| Compound | Space group | Theory | Result |
|---|---|---|---|
| C12H16Cu3N16O2 | C2/m, No. 12 | r²SCAN+rVV10 | oxygen electric field gradient (Vzz) -19.4 ×10²¹ V/m²; oxygen electric field gradient (EFG) asymmetry parameter 0.75; absolute value of the nuclear quadrupole coupling constant of oxygen 12.0 MHz; highest NQR transition frequency for O 3.30 MHz |
| Ir5Sr2Zn12 | R-3m, No. 166 | r2SCAN meta-GGA | density of states at the Fermi level 0.56 per eV per atom |
| Ti4Pt5Al | P4/mmm | r2SCAN meta-GGA | imaginary dielectric function ε2 (interband only) at 3 eV 15; imaginary dielectric function ε2 (interband only) at 5 eV 11 |
| Ca2O6PuSc | P21/c, No. 14 | r²SCAN+U | net magnetization 0.30 μ_B/atom |
| CrMnB | Fddd | r2SCAN meta-GGA | density of states at the Fermi level 0.77 per eV per atom |
| Cs4AuHF2 | P2/m | HSE06 hybrid DFT | calculated E_gap 3.13 eV |
| CuFeZn2 | P4/mmm, No. 123 | r2SCAN meta-GGA | net magnetization 0.00 μ_B/atom |
| Br4Mo | Cmc21, No. 36 | r²SCAN+U+rVV10 | NN Mo–Br separation 2.48 Å |
| C8H18Cl2Cu2S2 | P21/c, No. 14 | r²SCAN+rVV10 | occupation n_3d per Cu atom 9.8; occupied Cu 3d band center relative to the valence band maximum -1.16 eV; occupation n_2p per C atom 3.3; occupation n_1s per H atom 0.7; occupied H 1s band center relative to the valence band maximum -6.10 eV; occupation n_3p per S atom 4.1 |
| In2LaSr3 | Pmc21, No. 26 | r2SCAN meta-GGA | single-crystal elastic constant C44 7.5 GPa; single-crystal elastic constant C55 19.0 GPa; single-crystal elastic constant C66 15.6 GPa |
| C10H14Br2Ru | P-1 | r2SCAN meta-GGA | r2SCAN band gap before spin-orbit correction 2.37 eV |
| PdCu5Au2 | I4/mmm | r2SCAN meta-GGA | CIELAB lightness L* 85; CIE 1976 a* coordinate 0.00; CIE b* 8; CIE 1976 a,b chroma 8 |